zirconium copper aluminum germanide (Zr3CuAl3Ge2) (P-62m) | r2SCAN meta-GGA | bulk resistivity times mean free path along the axis where the product is largest: 101 ×10⁻¹⁶ Ω m²
Sr-Ag-Bi compound SrAgBi2 (P4/nmm) | r2SCAN+rVV10 | bulk resistivity times mean free path along the axis where the product is largest: 29.0 ×10⁻¹⁶ Ω m²